DFT results

| compound | space group | case | theory | result | measured |
|---|---|---|---|---|---|
| WMnSi | Cmcm | - | r²SCAN | largest local moment 1.96 μ_B; magnetization 0.00 T; magnitude of the spin polarisation P at the Fermi energy 0.0 %; energy of the lowest non-ferromagnetic order relative to the ferromagnetic state -15 meV per magnetic atom | - |
| AgLa₂CuSe₄ | No. 4 | - | r²SCAN | density ρ 6.42 g/cm3; decomposition energy (negative if stable) -3 meV/atom; E_coh 4.63 eV/atom | - |
| K₄BeAs₂ | No. 166 | - | r²SCAN+rVV10 | formation energy from the elements -0.6 eV/atom | - |
| orthorhombic zinc silicon nitride | - | - | r²SCAN | formation energy from the elements -1.0 eV/atom | - |
| LiBa₂Pt₃ | No. 166 | - | rev-vdW-DF2 | density ρ 11.31 g/cm3; decomposition energy (negative if stable) 50 meV/atom; DOS at the Fermi level 0.62 per eV per atom | - |
| CsSbOF₄ | No. 74 | - | r²SCAN | theoretical direct band gap 4.29 eV | - |
| Lu₂MnPd₂ | No. 127 | - | r²SCAN | density ρ 10.14 g/cm3; E_coh 4.71 eV/atom; DOS at the Fermi level 0.552 per eV per atom | - |
| Si₂O₃F₂ | No. 43 | - | r²SCAN | theoretical energy band gap 6.7 eV | - |
| Ba₄Hg₅O₈I₂ | No. 12 | - | HSE | theoretical direct band gap 3.26 eV | - |
| cubic Laves phase HfW₂ | - | - | r²SCAN+rVV10 | density ρ 16.75 g/cm3; decomposition energy (negative if stable) -157 meV/atom; E_coh 7.98 eV/atom; DOS at the Fermi level 0.36 per eV per atom | density 16.8 g/cm³ (approximate) |
| KCuMn2O6 | C2/m | gap: HSE06, wavelength: 589, thickness: 500 | r²SCAN+U with independent particles and HSE06's gap | electronic contribution to the relative permittivity at the independent-particle level 4.84 | - |
| Cu₂GaAlTe₄ | No. 121 | - | r²SCAN+rVV10 | density ρ 5.65 g/cm3; decomposition energy (negative if stable) 9 meV/atom; E_coh 3.48 eV/atom | - |
| KCdP | P-6m2 | - | HSEsol | volume 28 Å3/atom | - |
| Ca₂BiVO₆ | No. 36 | - | HSE | theoretical energy band gap 4.1 eV | - |
| NaUSn₆ | No. 225 | - | GGA-PBE | formation energy from the elements -0.1 eV/atom | - |
| KCdSb | No. 129 | - | HSEsol | volume 31 Å3/atom | - |
| V₂MoZn | No. 225 | - | r²SCAN | volume 14 Å3/atom | - |
| PbNiPdF6 | Pc | - | r²SCAN+U | formation energy from the elements -2.0 eV/atom | - |
| RbV₂NS₂ | No. 123 | - | r²SCAN+rVV10 | largest local moment 1.22 μ_B; magnetization 0.00 T; magnitude of the spin polarisation P at the Fermi energy 0.0 %; energy of the lowest non-ferromagnetic order relative to the ferromagnetic state -25.4 meV per magnetic atom | - |
| NiRuAs | No. 129 | - | r²SCAN | formation energy from the elements -0.1 eV/atom | - |
| TiCr₂H₆ | No. 71 | spin-paired calculation | r²SCAN | compression modulus 183 GPa | - |
| Ca₂ZnAl₂N₄ | No. 15 | - | r²SCAN | formation energy from the elements -1.1 eV/atom | - |
| Li₃MnF₅ | No. 36 | - | GGA-PBE | theoretical energy band gap 2.6 eV | - |
| SnP₂Se₆ | No. 146 | - | r²SCAN+rVV10 | theoretical energy band gap 0.9 eV | - |